gaseous V(NCO)4, name: tetrakis(isocyanato)vanadium; ωB97M-V//ωB97X-D3(BJ); V(3d) character of the hole left by vertical ionisation: 63 %; N(2p) character of the hole left by vertical ionisation: 18 %; O(2p) character of the hole left by vertical ionisation: 9 %; C(2p) character of the hole left by vertical ionisation: 7 %; rms radius of the hole orbital for vertical ionization: 1.8 Å